First-principles data

Compound  Space group  Case  Method  Remark  Result
an extra Ru atom in hydrogenated amorphous silicon carbonitride (SiCN:H) with 21% H  -  charge +2, mean over cells' lowest sites  r2SCAN  this method missed its lab check; the glass is a bond-switching model; charge or spin leaves the guest in some cells; the guest binds to a flaw of the glass in some cells  distance from Ru to its nearest atom 1.73 Å
ditantalum boride (Ta2B)  I4/mcm  -  optB88-vdW//rev-vdW-DF2  not checked against measurements; has imaginary modes  harmonic enthalpy of formation at 298 K -0.506 eV/atom
neutral He atom interacting with a neutral Cr atom in vacuum  -  lowest state identified, atoms colliding head-on, vs. initial relative kinetic energy  scalar-relativistic MP2  not checked against measurements  distance of closest approach (at 1000 eV) 0.2157 Å; distance of closest approach (at 3000 eV) 0.1132 Å
the gas-phase reaction Ta(NEtMe)5 + HF → TaF(NEtMe)4 + HNEtMe  -  -  PBE0-D3(BJ)  not checked against measurements; the reactants first form a complex; the barrier from the reactants' complex may be much higher  activation enthalpy at 298 K (one step, from separated reactants) -22.5 kJ/mol; activation entropy at 298 K and 1 bar (one step, from separated reactants) -170 J/(mol K)
lone Ga atom on a substrate-free h-BN monolayer having a single vacancy at an N site  -  relaxed adsorption geometry, approach from above  r2SCAN+rVV10  this method missed its lab check  height above the sheet's mid-plane 1.87 Å
gas-phase dissociative ionization e⁻ + c-C4F7 → c-C4F6 + F⁺ + 2 e⁻  -  parent molecule: heptafluorocyclobutyl radical  PBE0-D3(BJ)//ωB97X-D3(BJ)  not checked against measurements  thermochemical threshold energy at 0 K 19.76 eV
α-quartz silica  -  magnesium substituting for silicon paired with carbon substituting for oxygen (Mg(Si)–C(O)), charge 0, spin 1, about C1 symmetry, nucleus: O with 2 Si at 1.61 to 1.62 Å, 2.84 Å from the atom with the most spin  HSE06  the ground state is unsure  net p spin on the atom (in its PAW sphere) 0.029 electrons
rutile-type TiO2  -  (111) film clamped to the lattice of SnO2, space group Cc, the ideal rutile cell's axes a ≤ b  r2SCAN+rVV10  this method missed its lab check; the cell is polar, so this may be a frozen ferroelectric's response; r2SCAN+rVV10 missed a lab check of how strain shifts anatase's soft mode; undoped rutile TiO2 comes out much too soft  soft-mode frequency along a 87 cm-1; soft-mode frequency along b 87 cm-1; soft-mode frequency along c 91 cm-1; soft-mode share of the ionic permittivity along a 0.37; soft-mode share of the ionic permittivity along b 0.37; soft-mode share of the ionic permittivity along c 0.54